Simulation summary

CoB (Pnma) / r2SCAN / resistivity–mean free path product along the worst axis 146 ×10⁻¹⁶ Ω m²
BaAgF5 (P-1) / r2SCAN / modulus of rigidity (G) 11.8 GPa / elastic modulus (E) 31.9 GPa / Poisson's ratio (μ) 0.35 / mass density 5.30 g/cm³ / bulk modulus 34.2 GPa / elastic anisotropy index Aᵁ 7.5
YScRuIr (F-43m, #216) / r2SCAN / average partial charge on yttrium by Bader partitioning 1.58 e / average partial charge on scandium by Bader partitioning 1.57 e / average partial charge on ruthenium by Bader partitioning -1.22 e / average partial charge on iridium by Bader partitioning -1.93 e
SmPtSn (P-62m, #189) / r2SCAN / unscreened Drude plasma frequency ħω_p 2.68 eV / lowest bare plasma energy over all polarisations 2.12 eV / lowest plasmon energy ħω_pl 13.97 eV / solar energy absorption of an opaque layer 48 % / luminous transmittance of a 10 nm thick film 23 % / width of the hyperbolic region 0.00 eV
BaCa3Si10O6N12 (P1, #1) / r2SCAN shifted to the HSE06 gap / energy at which direct absorption first reaches 1 per micrometre 6.16 eV / calculated absorption onset energy minus bandgap 1.52 eV / energy at which direct absorption first reaches 10 per micrometre 6.73 eV / linear absorption coefficient (direct transitions, 589 nm) 0.00 per μm / theoretical maximum power conversion efficiency of a 0.5 μm thick solar cell from direct absorption 0.0 %
C4H10BaN8O6 (P-1, #2) / r2SCAN+rVV10 / in-plane electron effective mass 32 m_e / conduction-band density-of-states effective mass 14 m_e / 300 K effective density of conduction-band states NC 1.3e+21 cm⁻³ / gap to the next-higher conduction band 0.02 eV / effective hole mass 43 m_e / intralayer hole effective mass 33 m_e
Na2PdF4 (P21/c) / r2SCAN / single-crystal elastic constant C44 17.6 GPa / single-crystal elastic constant C55 13.8 GPa / single-crystal elastic constant C66 20.6 GPa / single-crystal elastic constant C15 1.4 GPa / single-crystal elastic constant C25 3.7 GPa / single-crystal elastic constant C35 8.5 GPa
Sc2MnNi9 (P4/mmm, #123) / r2SCAN / shortest Mn–Ni bond length 2.50 angstrom / nearest-neighbour spacing d(Ni–Ni) 2.50 angstrom / shortest Sc–Ni bond length 2.57 angstrom